Calculated properties

amorphous HfO$_{2}$ with 6.7 OH/nm², reaction O-H* + Hf(NMe2)4 → O-Hf(NMe2)3* + HNMe2 (Hf(NMe2)4 = tetrakis(dimethylamido)hafnium) at a full inhibitor layer of benzotriazole (bound by benzotriazole + OH* → C6H4N3* + H2O; 4.2 per nm²), less one molecule per cell,, surface cell area 1.19 nm², p = 10 Pa
functional: transition-state theory on ωB97M-V//r2SCAN+rVV10
remark: not checked against measurements; a lower path may exist; a surface atom is drawn up, over an unknown barrier; an unconfirmed saddle; one patch of a glass that a learned potential made; with estimated vibrations
log k (base 10, k in s⁻¹) for the surface reaction from the adsorbed state at 250 °C: -12.8

model SiOCH: methylated a-SiO$_{2}$, 2.8 Si-CH$_{3}$ nm⁻², 1.4 OH nm⁻², reaction Ru(tmm)(CO)3 → Ru(tmm)(CO)2* + CO (Ru(tmm)(CO)3 = tricarbonyl(trimethylenemethane)ruthenium) at a full inhibitor layer of bis(dimethylamino)dimethylsilane (bound by SiMe2(NMe2)2 + H* → SiC4H12N* + C2H7N; 0.7 per nm²), surface cell area 1.45 nm², p = 10 Pa
functional: transition-state theory on optB88-vdW//r2SCAN+rVV10
remark: not checked against measurements; a spectator ligand has slipped on or left its metal; from a constrained structure, not a true saddle; one patch of a glass that a learned potential made; the constraint may raise the top; the slab may have a lower form; the true top may be higher; with estimated vibrations
log k (base 10, k in s⁻¹) for the surface reaction from the adsorbed state at 250 °C: -9.4